[HSE06+D3] C2MgN2Se2 in No. 14, at 3 GPa: distance from C to its farthest first-shell neighbor = 1.162 angstrom, volume change = -16.80 %
[HSE06+D3] CTe2 in No. 60, +0.8% biaxial strain in the (001) plane: distance from C to its farthest first-shell neighbor = 1.895 angstrom, strain along the (001) plane normal = -0.509 %
[r²SCAN] V2Cr2C3 in No. 12, +1.5% biaxial strain in the (001) plane: distance from C to its farthest first-shell neighbor = 2.085 angstrom, strain along the (001) plane normal = -0.754 %
[HSE06+D3] C4H6N6O3 in No. 15, at 4 GPa: distance from C to its farthest first-shell neighbor = 1.459 angstrom, volume change = -16.19 %
[r²SCAN] Y2C3N6 in No. 12, -2.4% biaxial strain in the (001) plane: distance from C to its farthest first-shell neighbor = 1.243 angstrom, strain along the (001) plane normal = 0.892 %
[HSE06+D3] C5H5FIN in No. 11, at 1.5 GPa: distance from C to its farthest first-shell neighbor = 1.367 angstrom, volume change = -11.98 %
[HSE06+D3] CO2-III in No. 64, -1.2% uniaxial strain along [100]: distance from C to its farthest first-shell neighbor = 1.162 angstrom
[r²SCAN+D3(BJ)] C6H6In2F2O4 in No. 2, at 2 GPa: distance from C to its farthest first-shell neighbor = 1.395 angstrom, volume change = -7.235 %
[r²SCAN+D3(BJ)] C18H10Cl2N2O4 in No. 14, at 4.5 GPa: distance from C to its farthest first-shell neighbor = 1.520 angstrom, volume change = -14.18 %
[r²SCAN] ordered ScMn2Si0.5Ge0.5C in No. 38: distance from C to its farthest first-shell neighbor = 1.801 angstrom
[HSE06+D3] C7H6Cl4N2O2 in Cc, at 8 GPa: distance from C to its farthest first-shell neighbor = 1.539 angstrom, volume change = -23.98 %
[HSE06+D3] C5FeO5 in C2/c, at 3 GPa: distance from C to its farthest first-shell neighbor = 1.145 angstrom, volume change = -16.36 %
[HSE06+D3] C20H16Br2 in No. 2: distance from C to its farthest first-shell neighbor = 1.484 angstrom
[HSE06+D3] C4H5N3O2 in No. 1, +1% uniaxial strain along [010]: distance from C to its farthest first-shell neighbor = 1.412 angstrom, mean ε_trans = -0.200 %
[r²SCAN+D3(BJ)] C13H9NSe in No. 19, at 1 GPa: distance from C to its farthest first-shell neighbor = 1.447 angstrom, volume change = -6.794 %
[HSE06+D3] C2H6N10S2 in No. 2, -1% biaxial strain in the (001) plane: distance from C to its farthest first-shell neighbor = 1.444 angstrom, strain along the (001) plane normal = 0.409 %
[r²SCAN] C14H18Br2At2N2 in No. 2, at 1.5 GPa: distance from C to its farthest first-shell neighbor = 1.485 angstrom, volume change = -14.05 %
[r²SCAN] HfZr5C6 in No. 12, +0.75% biaxial strain in the (100) plane: distance from C to its farthest first-shell neighbor = 2.372 angstrom, strain along the (100) plane normal = -0.391 %
[PBEsol] TbPtC2 in No. 38, -2% uniaxial strain along [100]: distance from C to its farthest first-shell neighbor = 1.375 angstrom, mean ε_trans = 0.215 %
[r²SCAN+D3(BJ)] C18H14O2Se2 in P-1, +1.5% biaxial strain in the (010) plane: distance from C to its farthest first-shell neighbor = 1.418 angstrom, strain along the (010) plane normal = -0.434 %
[PBEsol] ordered Ge0.5Si3.5C in No. 44, at 1.5 GPa: distance from C to its farthest first-shell neighbor = 1.995 angstrom, volume change = -1.589 %
[HSE06+D3] C6H3I3 in P212121, at 3 GPa: distance from C to its farthest first-shell neighbor = 1.387 angstrom, volume change = -20.38 %
[r²SCAN] HfTi3CN2 in No. 1, -2.4% uniaxial strain along [100]: distance from C to its farthest first-shell neighbor = 2.218 angstrom, mean ε_trans = 0.601 %
[r²SCAN+D3(BJ)] C3H6N2S in No. 14, at 1 GPa: distance from C to its farthest first-shell neighbor = 1.343 angstrom